Crystal  System  Theory  Result
TS1 structure for attack of HF on Ge(SiH₃)(OH)₂-SiH₃ (a molecular model of SiGe) leading to Ge–Si cleavage in water  2 further explicit waters, etchant at 1 mol/L, direct path with no adduct; at this point: Ge-F forms, Ge-Si breaks and 2 H transfers  ωB97M-V/SMD//B3LYP-D4  Ge–Si(leaving group) Wiberg bond index 0.07; IAO partial charge of the central Ge 1.34 e; IAO partial charge of the leaving silicon atom -0.27 e; WBI of the forming Ge–F bond 0.57
the first transition state in the aqueous oxidation of the Ge-Si bond of GeH2(SiH3)-SiH3 (a cluster model of SiGe) by H2O2  2 further explicit waters, etchant at 1 mol/L, multistep oxidation; at this point: Si-O forms and 2 H transfers  ωB97M-V/SMD//B3LYP-D4  Ge–Si(leaving group) Wiberg bond index 0.91; IAO partial charge of the central Ge 0.01 e; IAO partial charge of the leaving silicon atom 0.56 e
aqueous Ge(OH)2-Si on an edge of a ten-atom cage cut from silicon and capped with H, as on a (100) face, with Si elsewhere  before any attack on the bond shown by the dash  ωB97M-V/SMD//B3LYP-D4  Ge–Si(leaving group) Wiberg bond index 0.92; IAO partial charge of the central Ge 0.92 e; IAO partial charge of the leaving silicon atom 0.02 e; E(HOMO) -8.940 eV; ε_LUMO (orbital may be diffuse) 0.326 eV